Calculated properties

Y2Sb in I4/mmm, (100)-oriented surface, 6.6 Å film
functional: r2SCAN+D3(BJ)-ATM+SOC
workfunction: 3.06 eV

IrGaAl4 in I4_1/amd, (010)-oriented surface, 10.5 Å film
functional: HSE
workfunction: 4.51 eV

ScNbN2 in P63/mmc, (11-20) surface, 7.6 Å film
functional: r2SCAN+SOC
workfunction: 3.25 eV

Ni4GeSi in Pmn2_1, (100)-oriented surface, 3.7 Å film
functional: r²SCAN
workfunction: 4.80 eV